Compound; Symmetry; System; Theory; Remark; Result
zincblende zinc selenide; No. 216; V_Se defect, lowest-energy structure taken separately for each charge; DD-r2SCAN; not checked against measurements; "relaxation volume of the defect with charge +2, electron chemical potential at the VBM 23.7 Å^3; relaxation volume in charge state +2 with the Fermi level at the conduction band minimum 46.1 Å^3; slope of defect formation energy vs. (001) biaxial tensile strain, charge state +2, Fermi level at VBM -81 meV/%; ∂E_form/∂ε for [110] uniaxial loading with free lateral relaxation, tensile strain positive, charge +2, Fermi energy at the VBM -41 meV/%"
alpha-quartz silica; -; (F_O–Hᵢ) defect complex, spin state with total moment 0 μB for defect charge +2 and 1 μB for defect charge +1, metastable form of the defect at charge +1; HISS; "one charge is never the lowest (negative U); the pair isn't bound at some charges; from an extrapolated curve; such values missed their lab check"; reorganization energy in charge state +1, from the optimized geometry of charge state +2 2.40 eV
hydroxylated monoclinic HfO2(001), with 7.6 bridging OH per nm², after adding 7.6 HF per nm²; -; one impact of a neutral 25 eV Ar atom, θ = 0° from the surface normal, impact parameter b = 1.80 Å (H, height 0.1 Å) and 0.96 Å (F, depth 0.9 Å), T_slab = 0 K, depth = 0 at the topmost host atom, negative above; r2SCAN molecular dynamics; "the total energy wasn't well conserved; one trajectory, not a mean"; ΔE_pot(t = 303.8 fs) 10.61 eV
wurtzite zinc oxide; -; As_Zn defect, overall spin moment 1 μB when the defect charge is +2, 0 μB when it is +1; DD-r2SCAN; "one charge is never the lowest (negative U); such values missed their lab check"; "vertical transition energy for radiative electron capture, initial charge state +2 0.28 eV; vertical optical ionization energy, electron to the conduction band, initial charge state +1 3.18 eV; vertical emission energy for radiative hole capture at charge state +1 0.17 eV; vertical photoionization energy for hole emission from charge state +2 3.07 eV"